Simulation summary

L11 CuPt (R$\bar{3}$m), Mo$_{\mathrm{Cu}}$ defect, substituted fraction x = 1/16
functional: HSE06
substitution energy: 1.14 eV

CuBa$_2$HgO$_4$ (P4/mmm), Au$_{\mathrm{Cu}}$ defect, substituted fraction x = 1/4
functional: r2SCAN
remark: doubtful: two programs disagree under PBEsol
substitution energy: 1.75 eV

Sc$_2$PBi (R$\bar{3}$m), Zr$_{\mathrm{Sc}}$ defect, substituted fraction x = 1/14
functional: r²SCAN-L
remark: doubtful: it includes the strain energy of another functional's geometry
substitution energy: 0.50 eV

monoclinic Ag$_2$CO$_3$, Ni$_{\mathrm{C}}$ defect, substituted fraction x = 1/6
functional: PBEsol
substitution energy: 4.12 eV

YSc2CBi (P2/m), Sb substituting for Bi, 1 in 6
functional: PBEsol
substitution energy: -0.50 eV

In$_3$NiRh$_2$Y$_3$ (P31m), Lu$_{\mathrm{Y}}$ defect, substituted fraction x = 1/9
functional: HSE06
remark: doubtful: it includes the strain energy of another functional's geometry
substitution energy: 0.09 eV

Zn$_3$La$_4$Si$_5$ (P$\bar{6}$m2), Ga$_{\mathrm{Zn}}$ defect (site 1 of 2), substituted fraction x = 1/9
functional: PBEsol
substitution energy: -0.52 eV

Cu$_3$AsS$_4$ (Pmn2$_1$), Co$_{\mathrm{As}}$ defect, substituted fraction x = 1/4
functional: HSE06
substitution energy: 1.04 eV

Co2AlSi2 (P-3m1), Sc substituting for Al, 1 in 9
functional: PET-OMat-S (machine-learned potential)
substitution energy: 0.39 eV

PbSe$_2$ (I4/mcm), N$_{\mathrm{Se}}$ defect, substituted fraction x = 1/16
functional: r2SCAN
substitution energy: 3.10 eV

In$_2$Rb$_4$S$_5$ (P$\bar{1}$), Tl$_{\mathrm{In}}$ defect (site 2 of 2), substituted fraction x = 1/8
functional: MACE-MPA-0+D3(BJ) (machine-learned potential)
substitution energy: 1.26 eV

Ni$_4$IrCa$_2$Sb$_3$ (C222), Fe$_{\mathrm{Ni}}$ defect (site 3 of 3), substituted fraction x = 1/12
functional: PBEsol
substitution energy: 0.28 eV

CaYRh4Ge4 (Cmmm, orthorhombic), Ir substituting for Rh, 1/12 substitution
functional: LDA
remark: doubtful: it includes the strain energy of another functional's geometry
substitution energy: 0.31 eV

CoFe$_7$ (I4/mmm), Ni$_{\mathrm{Fe}}$ defect (site 1 of 3), substituted fraction x = 1/28
functional: PBEsol
substitution energy: 0.20 eV

L12 FePd3 (Pm-3m), Ni substituting for Fe, 1 in 8
functional: PET-OMat-S (machine-learned potential)
substitution energy: 0.47 eV

ZnTe (F-43m), Mo substituting for Zn, 1 in 16
functional: HSE06
substitution energy: 3.58 eV

InCuMg$_2$Se$_4$ (Cm), Hf$_{\mathrm{In}}$ defect, substituted fraction x = 1/6
functional: PBEsol
remark: doubtful
substitution energy: -0.50 eV

InPd$_2$Sb (P$\bar{6}$m2), Ga$_{\mathrm{Sb}}$ defect, substituted fraction x = 1/8
functional: LDA
remark: doubtful: it includes the strain energy of another functional's geometry
substitution energy: 0.11 eV

RbSr2O6I (R-3), Se substituting for I, 1 in 4
functional: MACE-MPA-0 (machine-learned potential)
substitution energy: 0.28 eV

BaO6Cl2 (Fdd2), F substituting for O (site 2 of 3), 1 in 24
functional: r²SCAN+D3(BJ)
substitution energy: -1.25 eV

Ir$_2$TiScLa (I$\bar{4}$m2), Zr$_{\mathrm{Sc}}$ defect, substituted fraction x = 1/5
functional: HSE06
substitution energy: 0.18 eV

BiCu$_2$YO$_2$Se$_2$ (P4mm), P$_{\mathrm{Se}}$ defect (site 1 of 2), substituted fraction x = 1/8
functional: optB88-vdW
remark: doubtful: it includes the strain energy of another functional's geometry
substitution energy: 0.94 eV

CrNi3 (P4/mmm), Pt substituting for Ni (next to 12 Ni), 1 in 27
functional: HSE06
substitution energy: -0.61 eV

BiLuBa$_2$O$_6$ (C2/m), Ge$_{\mathrm{Bi}}$ defect, substituted fraction x = 1/4
functional: r2SCAN
substitution energy: -0.42 eV

Hg3SSe2 (Cm), Cd substituting for Hg (next to 1 S and 3 Se), 1 in 18
functional: MS-PBEl
remark: doubtful: it includes the strain energy of another functional's geometry
substitution energy: -0.82 eV

In$_9$Cu$_{11}$ (P2/m), Cd$_{\mathrm{In}}$ defect (site 1 of 5), substituted fraction x = 1/18
functional: MACE-MPA-0 (machine-learned potential)
substitution energy: -0.14 eV

3R-InAgO$_2$, As$_{\mathrm{In}}$ defect, substituted fraction x = 1/7
functional: PET-OMat-S (machine-learned potential)
substitution energy: 1.91 eV

GaHf$_2$N (R$\bar{3}$m), Pb$_{\mathrm{Hf}}$ defect, substituted fraction x = 1/14
functional: r2SCAN
substitution energy: 3.10 eV

Cu$_4$Sc$_3$Y (P4/mmm), Ta$_{\mathrm{Sc}}$ defect (site 3 of 3), substituted fraction x = 1/12
functional: PBEsol
substitution energy: 1.17 eV

ordered ScAs$_{0.25}$Sb$_{0.75}$ (Cmmm), Bi$_{\mathrm{As}}$ defect, substituted fraction x = 1/4
functional: SOGGA
remark: doubtful: it includes the strain energy of another functional's geometry
substitution energy: 1.22 eV

TaZrHfSi$_6$ (P2), Pb$_{\mathrm{Ta}}$ defect, substituted fraction x = 1/4
functional: PBEsol
substitution energy: 4.56 eV

GaCr$_3$N (R$\bar{3}$m), Si$_{\mathrm{Ga}}$ defect, substituted fraction x = 1/7
functional: SevenNet-l3i5 (machine-learned potential)
substitution energy: -0.97 eV